DFT results

[r2SCAN with HSE06 band edges] MgZnSeS (R3m), Sm(Zn), growth conditions most conducive to defect formation (remark: further charges may be stable): energy of defect formation with the Fermi level at the gap centre = 1.29 eV